| crystal | symmetry | system | functional | remark | result | experimental value |
|---|---|---|---|---|---|---|
| (11-20)-oriented ordered W0.5Mo0.5N surface | P-6m2 | 4.3 Å thick | PBEsol | - | ⟨dNN⟩ 2.071 Å; geometric slab thickness excluding atomic radii 2.685 Å; minimum atomic pair distance r_min 2.038 Å | - |
| chalcopyrite CuGaSe2 | I-42d | (110) surface, 7.9 Å film | HSE06+D3(BJ) | - | conduction band minimum below the vacuum level 3.65 eV | CuGaSe2 (I-42d): electron affinity = 4 eV |
| HgSb4 | P21/c | - | PBE | - | minimum atomic pair distance r_min 2.804 Å | - |
| (10-11)-oriented BaCd2P2 surface | P-3m1 | 10.3 Å thick | PBE+D4 | doubtful: it includes the strain energy of another functional's geometry | surface energy γ 0.53 J/m2 | - |
| ScInN2 | P4/mmm | (110) surface, 6.8 Å film | PBEsol | - | surface energy γ 1.06 J/m2 | - |
| (111)-oriented As2Ni surface | Fm-3m | 13.4 Å thick | MACE-MPA-0 (machine-learned potential) | - | surface energy γ 0.34 J/m2 | - |
| Co6Pd | C2/m | - | PBE | - | average DOS within approximately ±0.2 eV of the Fermi level 1.105 states/eV per atom; DOS spin polarization near EF -73.89 %; max. atomic spin moment ms 1.853 Bohr magnetons | - |
| α-cristobalite O2Si | - | neutral V_Si center, 24-atom supercell | PBE+D3(BJ) | - | total spin magnetic moment of the cell 4 Bohr magnetons; max. atomic spin moment ms 0.565 Bohr magnetons | - |
| zinc-blende TeZn | - | - | HSE06@PBE | - | theoretical band gap 1.90 eV | band gap = 2.26 eV (cubic, 300 K) |
| (110)-oriented ordered HgS0.5Se0.5 surface | Pmc21 | 7.4 Å thick | PBEsol | - | theoretical Eg (direct) 0.571 eV | - |
| (100)-oriented ferroelectric orthorhombic HfO2 surface | - | 10.4 Å thick | PBEsol | - | conduction band minimum below the vacuum level 3.09 eV | HfO2 (phase not stated): electron affinity = 2.5 eV |
| (11-20)-oriented Co3Ge2 surface | P-6m2 | 3.9 Å thick | PBE | - | net spin moment 0.70 Bohr magnetons per atom | - |
| ZrTiSi2O8 | Pm | N substituting for O (site 5 of 6), 6.25% N | LDA | - | theoretical largest energy gap near the Fermi level 2.792 eV; theoretical E_LUMO − E_HOMO 0.367 eV | - |
| (001)-oriented F2Pd surface | Pa-3 | 7.9 Å thick | PBEsol | doubtful: the cells may differ in a second way, such as a distortion that only some of them made, so their differences needn't come from the stated change | ⟨dNN⟩ 1.998 Å; geometric slab thickness excluding atomic radii 7.253 Å; minimum atomic pair distance r_min 1.991 Å | - |
| As2Fe3Pt3Sb | P-62m | - | PBEsol | - | average DOS within approximately ±0.4 eV of the Fermi level 1.069 states/eV per atom; DOS spin polarization near EF -58.77 %; max. atomic spin moment ms 2.611 Bohr magnetons | - |
| C2Ge3Si4Sn | Cm | - | PET-OMAD-S (machine-learned potential) | - | formation energy per atom 0.21 eV atom⁻¹ | - |
| (11-20)-oriented NiSn2Zn surface | P-3m1 | 4.2 Å thick | LDA | doubtful: it includes the strain energy of another functional's geometry | surface energy γ 1.06 J/m2 | - |
| Al2NiRu | - | (110) surface slab, thickness ~10 Å, Ge replacing the outermost Al atoms | r2SCAN | - | E_vac − EF 4.72 eV | - |
| AlGaO3 | R3c | - | SevenNet-0 (machine-learned potential) | - | formation energy per atom -2.45 eV atom⁻¹ | - |
| ZnSnN2 | Pca21 | (100) surface, 5.9 Å film | PBE+D3(BJ) | - | conduction band minimum below the vacuum level 4.65 eV | - |
| Y2ScInN4 | I-4m2 | - | PBE | - | theoretical largest energy gap near the Fermi level 0.852 eV; theoretical E_LUMO − E_HOMO 0.852 eV | - |
| (0001)-oriented beta-Si2W surface | - | 4.4 Å thick | r2SCAN | - | surface energy γ 2.19 J/m2 | - |
| AuPdPt2 | Pmm2 | - | PBE | doubtful: the average over energy may be far from the value at the Fermi level itself, and can even change the other way | average DOS within approximately ±0.4 eV of the Fermi level 1.212 states/eV per atom | - |
| ordered Hf0.25Zr0.75O2 | Amm2 | neutral V_Zr center (site 2 of 2), 24-atom supercell, elemental reference states | PET-OMat-S (machine-learned potential) | - | E_f 16.13 eV | - |